{"formula": "Tl3Cd2MnF9", "sg": "P-3m1", "xc": "r²SCAN+U", "n-type DOS effective mass [m0]": 1.3, "effective density of states in the conduction band at 300 K [cm^-3]": 3.6e+19, "energy separation to the next conduction band of the same spin [eV]": 0.43, "hole effective mass [m0]": 2.8, "m_dh* [m0]": 4.3, "valence band effective density of states N_v at 300 K [cm^-3]": 2.2e+20}
{"formula": "CsNpCl6", "sg": "R-3m", "xc": "r²SCAN+rVV10", "n-type DOS effective mass [m0]": 18, "effective density of states in the conduction band at 300 K [cm^-3]": 1.9e+21, "energy separation to the next conduction band of the same spin [eV]": 0.00, "hole effective mass [m0]": 37, "m_dh* [m0]": 16, "valence band effective density of states N_v at 300 K [cm^-3]": 1.6e+21}
{"formula": "CsBe2SbBr8", "sg": "R-3", "xc": "r²SCAN+rVV10", "n-type DOS effective mass [m0]": 5.9, "effective density of states in the conduction band at 300 K [cm^-3]": 3.6e+20, "energy separation between the two lowest conduction bands [eV]": 0.00, "hole effective mass [m0]": 3.0, "m_dh* [m0]": 9.3, "valence band effective density of states N_v at 300 K [cm^-3]": 7.1e+20}
{"formula": "K6OBr4", "sg": "R-3c", "xc": "r²SCAN+rVV10", "n-type DOS effective mass [m0]": 0.41, "effective density of states in the conduction band at 300 K [cm^-3]": 6.5e+18, "energy separation between the two lowest conduction bands [eV]": 1.49, "hole effective mass [m0]": 18, "m_dh* [m0]": 15, "valence band effective density of states N_v at 300 K [cm^-3]": 1.5e+21}
{"formula": "Ag5(PO4)Te", "sg": "P4/nmm", "xc": "DFT-r2SCAN", "n-type DOS effective mass [m0]": 0.30, "effective density of states in the conduction band at 300 K [cm^-3]": 4e+18, "energy separation between the two lowest conduction bands [eV]": 1.35, "hole effective mass [m0]": 0.52, "m_dh* [m0]": 1.5, "valence band effective density of states N_v at 300 K [cm^-3]": 4.8e+19}
{"formula": "C5H4CdN10", "sg": "P-1", "xc": "r²SCAN+rVV10", "n-type DOS effective mass [m0]": 15, "effective density of states in the conduction band at 300 K [cm^-3]": 1.4e+21, "energy separation between the two lowest conduction bands [eV]": 0.03, "hole effective mass [m0]": 3.0, "m_dh* [m0]": 5.3, "valence band effective density of states N_v at 300 K [cm^-3]": 3.1e+20}
{"formula": "SrSmCuS3", "sg": "Pnma", "xc": "DFT-r2SCAN", "n-type DOS effective mass [m0]": 0.72, "effective density of states in the conduction band at 300 K [cm^-3]": 1.5e+19, "energy separation between the two lowest conduction bands [eV]": 0.26, "hole effective mass [m0]": 1.3, "m_dh* [m0]": 1.5, "valence band effective density of states N_v at 300 K [cm^-3]": 4.8e+19}
{"formula": "C14H12CuN4O4", "sg": "C2/c", "xc": "r²SCAN+rVV10", "n-type DOS effective mass [m0]": 13, "effective density of states in the conduction band at 300 K [cm^-3]": 1.2e+21, "energy separation to the next conduction band of the same spin [eV]": 0.00, "E_CBM(opposite spin) − E_CBM [eV]": 0.71, "hole effective mass [m0]": 27, "m_dh* [m0]": 12}
{"formula": "V4MoSe10", "sg": "R3m", "xc": "r²SCAN+rVV10", "n-type DOS effective mass [m0]": 5.4, "effective density of states in the conduction band at 300 K [cm^-3]": 3.1e+20, "energy separation to the next conduction band of the same spin [eV]": 0.01, "E_CBM(opposite spin) − E_CBM [eV]": 0.01, "hole effective mass [m0]": 1.8, "m_dh* [m0]": 1.3}
{"formula": "AgInBr4", "sg": "P-42c", "xc": "r²SCAN+rVV10", "n-type DOS effective mass [m0]": 0.40, "effective density of states in the conduction band at 300 K [cm^-3]": 6.4e+18, "energy separation between the two lowest conduction bands [eV]": 0.66, "hole effective mass [m0]": 2.6, "m_dh* [m0]": 7.5, "valence band effective density of states N_v at 300 K [cm^-3]": 5.1e+20}
{"formula": "Ag3RuO4", "sg": "P-1", "xc": "DFT-r2SCAN", "n-type DOS effective mass [m0]": 2.7, "effective density of states in the conduction band at 300 K [cm^-3]": 1.1e+20, "energy separation to the next conduction band of the same spin [eV]": 0.00, "hole effective mass [m0]": 27, "m_dh* [m0]": 7.6, "valence band effective density of states N_v at 300 K [cm^-3]": 5.2e+20}
{"formula": "Y2Se3", "sg": "C2/c", "xc": "r²SCAN+rVV10", "n-type DOS effective mass [m0]": 0.76, "effective density of states in the conduction band at 300 K [cm^-3]": 1.6e+19, "energy separation between the two lowest conduction bands [eV]": 0.47, "hole effective mass [m0]": 0.85, "m_dh* [m0]": 1.0, "valence band effective density of states N_v at 300 K [cm^-3]": 2.6e+19}
{"formula": "C8H8ClN3O5Ru", "sg": "P-1", "xc": "r²SCAN+rVV10", "n-type DOS effective mass [m0]": 9.0, "effective density of states in the conduction band at 300 K [cm^-3]": 6.8e+20, "energy separation between the two lowest conduction bands [eV]": 0.37, "hole effective mass [m0]": 14, "m_dh* [m0]": 8.8, "valence band effective density of states N_v at 300 K [cm^-3]": 6.6e+20}
{"formula": "MgInAlO4", "sg": "P4_122", "xc": "DFT-r2SCAN", "n-type DOS effective mass [m0]": 0.32, "effective density of states in the conduction band at 300 K [cm^-3]": 4.5e+18, "energy separation between the two lowest conduction bands [eV]": 2.19, "hole effective mass [m0]": 2.5, "m_dh* [m0]": 11, "valence band effective density of states N_v at 300 K [cm^-3]": 9e+20}
{"formula": "Mn2GeS4", "sg": "Pnma", "xc": "DFT-r2SCAN", "n-type DOS effective mass [m0]": 2.5, "effective density of states in the conduction band at 300 K [cm^-3]": 9.8e+19, "energy separation to the next conduction band of the same spin [eV]": 0.10, "hole effective mass [m0]": 1.1, "m_dh* [m0]": 1.9, "valence band effective density of states N_v at 300 K [cm^-3]": 6.7e+19}
{"formula": "Ag3IO6", "sg": "C2/m", "xc": "DFT-r2SCAN", "n-type DOS effective mass [m0]": 5.4, "effective density of states in the conduction band at 300 K [cm^-3]": 3.1e+20, "energy separation between the two lowest conduction bands [eV]": 1.89, "hole effective mass [m0]": 2.5, "m_dh* [m0]": 3.7, "valence band effective density of states N_v at 300 K [cm^-3]": 1.8e+20}
{"formula": "Li5BiS4", "sg": "Immm", "xc": "DFT-r2SCAN", "n-type DOS effective mass [m0]": 1.1, "effective density of states in the conduction band at 300 K [cm^-3]": 2.8e+19, "energy separation between the two lowest conduction bands [eV]": 0.23, "hole effective mass [m0]": 0.58, "m_dh* [m0]": 2.8, "valence band effective density of states N_v at 300 K [cm^-3]": 1.2e+20}
{"formula": "YSbF8", "sg": "P2_1/m", "xc": "DFT-r2SCAN", "n-type DOS effective mass [m0]": 0.93, "effective density of states in the conduction band at 300 K [cm^-3]": 2.3e+19, "energy separation between the two lowest conduction bands [eV]": 0.79, "hole effective mass [m0]": 17, "m_dh* [m0]": 17, "valence band effective density of states N_v at 300 K [cm^-3]": 1.8e+21}
{"formula": "SrPb2CdCl8", "sg": "P2/m", "xc": "r²SCAN+rVV10", "n-type DOS effective mass [m0]": 2.3, "effective density of states in the conduction band at 300 K [cm^-3]": 9e+19, "energy separation between the two lowest conduction bands [eV]": 0.39, "hole effective mass [m0]": 1.2, "m_dh* [m0]": 1.5, "valence band effective density of states N_v at 300 K [cm^-3]": 4.8e+19}
{"formula": "BaSb2Te4", "sg": "Cmcm", "xc": "r²SCAN+rVV10", "n-type DOS effective mass [m0]": 0.31, "effective density of states in the conduction band at 300 K [cm^-3]": 4.3e+18, "energy separation between the two lowest conduction bands [eV]": 0.00, "hole effective mass [m0]": 0.40, "m_dh* [m0]": 0.73, "valence band effective density of states N_v at 300 K [cm^-3]": 1.6e+19}
{"formula": "ordered AgTe0.5S0.5", "sg": "Cm", "xc": "r²SCAN+rVV10", "n-type DOS effective mass [m0]": 0.26, "effective density of states in the conduction band at 300 K [cm^-3]": 3.4e+18, "energy separation between the two lowest conduction bands [eV]": 2.73, "hole effective mass [m0]": 0.59, "m_dh* [m0]": 2.6, "valence band effective density of states N_v at 300 K [cm^-3]": 1e+20}
{"formula": "C5H3NO5", "sg": "C2/c", "xc": "r²SCAN+rVV10", "n-type DOS effective mass [m0]": 11, "effective density of states in the conduction band at 300 K [cm^-3]": 8.7e+20, "energy separation between the two lowest conduction bands [eV]": 0.00, "hole effective mass [m0]": 2.6, "m_dh* [m0]": 4.5, "valence band effective density of states N_v at 300 K [cm^-3]": 2.4e+20}
{"formula": "K2PuO3", "sg": "C2/m", "xc": "DFT-r2SCAN", "n-type DOS effective mass [m0]": 10, "effective density of states in the conduction band at 300 K [cm^-3]": 8.3e+20, "energy separation to the next conduction band of the same spin [eV]": 0.14, "E_CBM(opposite spin) − E_CBM [eV]": 1.16, "hole effective mass [m0]": 4.2, "m_dh* [m0]": 4.1}
{"formula": "CoGa2TiO6", "sg": "R3", "xc": "r²SCAN+U", "n-type DOS effective mass [m0]": 9.3, "effective density of states in the conduction band at 300 K [cm^-3]": 7.1e+20, "energy separation to the next conduction band of the same spin [eV]": 0.01, "hole effective mass [m0]": 7.4, "m_dh* [m0]": 12, "valence band effective density of states N_v at 300 K [cm^-3]": 1e+21}
{"formula": "Cs2Ag2ZrS4", "sg": "P4_2/mcm", "xc": "r²SCAN+rVV10", "n-type DOS effective mass [m0]": 0.79, "effective density of states in the conduction band at 300 K [cm^-3]": 1.8e+19, "energy separation between the two lowest conduction bands [eV]": 0.02, "hole effective mass [m0]": 0.84, "m_dh* [m0]": 0.98, "valence band effective density of states N_v at 300 K [cm^-3]": 2.4e+19}
{"formula": "Ca2FeAlO5", "sg": "Pnma", "xc": "r²SCAN+U", "n-type DOS effective mass [m0]": 23, "effective density of states in the conduction band at 300 K [cm^-3]": 2.7e+21, "energy separation to the next conduction band of the same spin [eV]": 0.00, "hole effective mass [m0]": 1.3, "m_dh* [m0]": 2.9, "valence band effective density of states N_v at 300 K [cm^-3]": 1.3e+20}
{"formula": "Ni3Ge2O5(OH)4", "sg": "P31m", "xc": "r²SCAN+U+rVV10", "n-type DOS effective mass [m0]": 0.31, "effective density of states in the conduction band at 300 K [cm^-3]": 4.4e+18, "energy separation to the next conduction band of the same spin [eV]": 2.12, "E_CBM(opposite spin) − E_CBM [eV]": 0.06, "hole effective mass [m0]": 2.8, "m_dh* [m0]": 4.5}
{"formula": "Bi4SnS7", "sg": "P-3m1", "xc": "r²SCAN+rVV10", "n-type DOS effective mass [m0]": 0.47, "effective density of states in the conduction band at 300 K [cm^-3]": 8e+18, "energy separation between the two lowest conduction bands [eV]": 0.11, "hole effective mass [m0]": 1.7, "m_dh* [m0]": 5.1, "valence band effective density of states N_v at 300 K [cm^-3]": 2.9e+20}
{"formula": "ordered Ba1.5Sr0.5BeO3", "sg": "P-3m1", "xc": "DFT-r2SCAN", "n-type DOS effective mass [m0]": 0.52, "effective density of states in the conduction band at 300 K [cm^-3]": 9.5e+18, "energy separation between the two lowest conduction bands [eV]": 1.07, "hole effective mass [m0]": 1.7, "m_dh* [m0]": 2.5, "valence band effective density of states N_v at 300 K [cm^-3]": 1e+20}
{"formula": "ordered Rb0.5K0.5FeI4", "sg": "C2/m", "xc": "r²SCAN+U+rVV10", "n-type DOS effective mass [m0]": 13, "effective density of states in the conduction band at 300 K [cm^-3]": 1.1e+21, "energy separation to the next conduction band of the same spin [eV]": 0.00, "hole effective mass [m0]": 2.5, "m_dh* [m0]": 3.0, "valence band effective density of states N_v at 300 K [cm^-3]": 1.3e+20}
{"formula": "CsErP4O12", "sg": "P2_1/c", "xc": "DFT-r2SCAN", "n-type DOS effective mass [m0]": 0.51, "effective density of states in the conduction band at 300 K [cm^-3]": 9.2e+18, "energy separation between the two lowest conduction bands [eV]": 0.60, "hole effective mass [m0]": 29, "m_dh* [m0]": 14, "valence band effective density of states N_v at 300 K [cm^-3]": 1.3e+21}
{"formula": "Tb2ErN3", "sg": "P-3m1", "xc": "DFT-r2SCAN", "n-type DOS effective mass [m0]": 0.54, "effective density of states in the conduction band at 300 K [cm^-3]": 1e+19, "energy separation between the two lowest conduction bands [eV]": 3.49, "hole effective mass [m0]": 0.47, "m_dh* [m0]": 1.1, "valence band effective density of states N_v at 300 K [cm^-3]": 2.9e+19}